Crystal, Space group, Method, Remark, Highest-frequency Γ mode without LO–TO splitting [cm-1]
GaMoO4F, P4/nmm, DFT-PBEsol, without LO-TO splitting, 981
BaZnGa, "Pnma, no. 62", DFT-PBEsol, without LO-TO splitting, 159
Nb2WRuO8, "Cmmm, no. 65", PET-OMat-S (machine-learned potential), without LO-TO splitting, 835
La2Mo2C3, "C2/m, no. 12", PET-MAD-S 1.6 (machine-learned potential), without LO-TO splitting, 559
Zr3SiN, "Cmcm, no. 63", PET-MAD-S 1.6 (machine-learned potential), without LO-TO splitting, 518
Ta3WMo8, Immm, PET-OMat-S (machine-learned potential), without LO-TO splitting, 267
Ni2AuZn, "I-4m2, no. 119", SevenNet-l3i5 (machine-learned potential), without LO-TO splitting, 194
Ti3Nb2Ru5, "P2/m, no. 10", DFT-PBEsol, without LO-TO splitting, 299
Pt5NiGe3, "Amm2, no. 38", DFT-PBEsol, without LO-TO splitting, 267
Au2Cu3Al2, C2/m, PET-OMAD-S (machine-learned potential), without LO-TO splitting, 335
ScPd6Ga2, C2/m, PET-OMat-S (machine-learned potential), without LO-TO splitting, 244
AgCuF6, "R-3, no. 148", SevenNet-0 (machine-learned potential), without LO-TO splitting, 398
Zr2Ti4MoN7, "C2/m, no. 12", PET-MAD-S 1.6 (machine-learned potential), without LO-TO splitting, 589
CuZnOS, P3m1, DFT-PBEsol, without LO-TO splitting, 448
Ru3Rh, "Imm2, no. 44", MACE-MPA-0 (machine-learned potential), without LO-TO splitting, 228
In2SbSe, P4/mmm, MACE-MPA-0 (machine-learned potential), without LO-TO splitting, 117
BaAgVTe3, "P21/m, no. 11", DFT-PBEsol, without LO-TO splitting, 208
VIr8, "I4/mmm, no. 139", DFT-PBEsol, without LO-TO splitting, 249
BiGaTeO6, P312, DFT-PBEsol, without LO-TO splitting, 676
ordered CuIn0.5Al0.5Te2, "I-42m, no. 121", PET-OMAD-S (machine-learned potential), without LO-TO splitting, 319
Mn2Co3Ge, "P-3m1, no. 164", PET-OMat-S (machine-learned potential), without LO-TO splitting, 276
Hf3Zn2In, "P4/mmm, no. 123", PET-OMat-S (machine-learned potential), without LO-TO splitting, 177
ZrReS4, "C2/m, no. 12", rVV10, without LO-TO splitting, 375
Ba4GaO, "Pmn21, no. 31", DFT-PBEsol, without LO-TO splitting, 308